Crystal  Symmetry  System  Functional  Remark  Result
single Ca atom on free-standing 1H-MoS2 monolayer with a double O_S substitution at one S column  -  at its adsorption site  r²SCAN+rVV10  this method missed its lab check  distance from the sheet's mid-plane 2.97 Å
GaSb-I  -  vanadium substituting for Ga, overall spin moment 2 μB when the defect charge is 0, 3 μB when it is -1  HSE06 + one-dimensional multiphonon theory  from an extrapolated curve; such values missed their lab check badly, and real capture can be far faster  direct multiphonon-emission cross section for conduction-band electron capture at 300 K, q = 0 5e-16 cm²; direct multiphonon-emission cross section for conduction-band electron capture at 150 K, q = 0 3.1e-16 cm²; direct multiphonon-emission cross section for conduction-band electron capture at 450 K, q = 0 5.1e-16 cm²; C_n (300 K, direct multiphonon capture, defect charge q = 0 before capture) 3.1e-08 cm³/s; E_σ for electron capture near 300 K, initial charge state q = 0 0.01 eV
bulk NiF2  P42/mnm  etch reaction NiF2(s) + 2 H(Me2amd)(g) → Ni(Me2amd)2(g) + 2 HF(g) (Me2amd = N,N'-dimethylacetamidinate)  rev-vdW-DF2//r²SCAN+rVV10  only r2SCAN+rVV10 has a lab check's verdict  overall reaction energy per atom removed 1.25 eV
cubic HfN  Fm-3m  free-standing (110) nanofilm (thickness 1.12 nm), conduction along [1-10] at 300 K, 7 atomic planes thick  PBEsol on rescaled r²SCAN geometries  not checked against measurements  width-normalized ballistic conductance 12.3 G₀/nm; ballistic conductance normalised to cross-sectional area 0.855 ×10¹⁵ S/m²; ballistic conductance per unit area normalised by its bulk value 0.731; CRTA conductivity divided by the bulk value at identical τ 0.432; relative contribution of the majority spin channel to the total ballistic conductance 57 %
Au diffusion in bulk Ir  -  -  DFT (PBEsol)  the same calculation in r2SCAN missed its lab check  relative energy of substitutional Au, referenced to the most stable Au state there 0.00 eV; substitutional gold–iridium vacancy pair energy relative to the most stable gold state there 1.57 eV
aqueous cleavage of the Si-As bond of SiH2(OH)-AsH2 (a cluster model of arsenic-doped silicon) by HF with H3O⁺  -  3 additional explicit water molecules, 1 M preassociated etchant, associative pathway  r²SCAN-D4/SMD//B3LYP-D4  this method missed its lab check; the change with temperature is unreliable  log10 of the per-bond transition state theory rate in s⁻¹ at 80 °C with 1 M preformed etchant complex 3.6
H3PO4 attack on a Ge(OH)3-OGe(OH)3 cluster representing GeO2 with Ge–O bond rupture in aqueous medium  -  explicit solvation by 2 further H2O, 1 mol dm⁻³ etchant, by an associative mechanism  ωB97M-V/SMD//B3LYP-D4  this method missed its lab check; the change with temperature is unreliable  Gibbs free energy barrier at 80 °C (largest rise from the reactants or any preceding minimum) 47.9 kJ/mol; log10(k_Eyring/s⁻¹) per bond at 80 °C with 1 mol/L etchant 5.8; Gibbs free energy barrier at 160 °C (largest rise from the reactants or any preceding minimum) 66.8 kJ/mol; log10(k_Eyring/s⁻¹) per bond at 160 °C with 1 mol/L etchant 4.9
gaseous Cr(CO)4(SMe2)  -  name: tetracarbonyl(dimethyl sulfide)chromium  B2GP-PLYP-D3(BJ)//ωB97X-D3(BJ)  not checked against measurements; this method's vertical and adiabatic electronic energies are in an impossible order, so at least one is poor  electron affinity at the fixed neutral geometry 1.33 eV
threefold-coordinated As with a dangling bond, bonded to one As, one Ga and one In, near the interface of Al2O3 on the As-terminated In0.5Ga0.5As(001) surface  -  1.3 Å into the In0.5Ga0.5As from interface 1, the upper As-terminated (001) face of In0.5Ga0.5As against Al2O3, total charge 0, reaction: among the atoms of As• + HCl, a step that breaks Al-O and Cl-H and forms As-H, Al-Cl, O-Al, O-Al, Al-O and Al-Cl  RPBE  one path at one site in one model; a more direct path may be much lower; may include a change elsewhere in the stack; the start is hardly a minimum; not checked against measurements  E_TS − E_IS 0.01 eV
Si2N2O  Cmc21  Cu on Si's site, net spin 1 μB at charge -2 and 0 μB at charge -3  hybrid DFT (HSE06)  -  triple acceptor level (3−/2−) above E_v 5.60 eV; triple acceptor level (3−/2−) below E_c 1.00 eV
rutile TiO2 with 1 Ti replaced by Sc and 1 O by Cl in a supercell of 16 formula units  -  Cm symmetry, lowest in energy of the configurations tested, zero-stress cell, axes as in ideal rutile (a ≤ b), single domain at constant strain and 0 K  r²SCAN+rVV10 with PBEsol's Born charges and ε∞  this method missed its lab check; the rutile cell can't hold a distortion that may lower it; the cell is polar, so this may be a frozen ferroelectric's response; undoped rutile TiO2 comes out much too soft  ε_r along c between E = −1 and +1 MV/cm 138; field-induced polarisation along c at 1 MV/cm, stiffer sense 11.96 μC cm⁻²; stored energy per unit volume at 1 MV/cm applied along c in the stiffer sense 5.81 J/cm³; P(1 MV/cm) − P(0) along c in the softer sense 12.31 μC cm⁻²; energy storage density at 1 MV/cm in the softer direction along the c axis 5.99 J/cm³
elementary step SiHCl3* → SiHCl2* + Cl* on NiSi(111) (Ni/Si termination) precovered with 1.9 cyclopentadienyl (Cp) per nm²  -  in-plane cell area 1.54 nm²  harmonic transition-state theory on RPBE//rev-vdW-DF2  the surface itself rearranges; the layer rearranges into a higher form than its reference, and a lower one may exist; a lower path, on which other bonds change too, may exist; the saddle is mainly another motion than the bond's breaking; the reactant is unbound in this method, so this means little  log10 of the forward rate coefficient in s⁻¹ at 200 °C -4.5; log10 of the forward rate coefficient in s⁻¹ at 300 °C -1.7; log10 of the forward rate coefficient in s⁻¹ at 400 °C 0.3
ZnF2(110) with one added ZnF2 unit  -  ligand transfer F* + HCl → Cl* + HF, which hands Cl to the added Zn atom (originally bonded to 5 F), surface area of 1.65 nm² per cell  ωB97M-V//r²SCAN+rVV10  not checked against measurements; the product has a lower form  ΔE_rxn (separated reactants → separated products) -0.08 eV; desorption energy of the product molecule 0.76 eV
Pd at the Σ13 (431)[-111] symmetric tilt grain boundary in fcc Cu  -  Cu substitutional site, 2.4 Å off the boundary plane, 1 solute/0.98 nm²  DFT (r2SCAN)  this method missed its lab check  segregation energy from substitutional solution in bulk copper (negative when the solute is bound) -0.07 eV
interstitial H defect in the near-interface region of an amorphous HfO2/monolayer WS2 stack  -  5.6 Å from interface 2 in a-HfO2, bonded to 1 O for q = +1 and to 3 Hf for q = -1  r²SCAN+rVV10  one site in one model; shallow levels aren't counted; its depth differs with its charge  charge state of lowest formation energy for E_F from E_v to E_c of monolayer WS2 1 e
monoclinic (P21/c) Hf0.5Zr0.5O2 where Sc occupies 6.25% of the cation sites and H occupies 3.12% of the anion sites  -  fully relaxed, single Hf15Zr15Sc2O62H2 SQS  r²SCAN+rVV10  -  monoclinic angle 99.4 degrees; cell volume normalised by the number of cation sites 34.59 Å³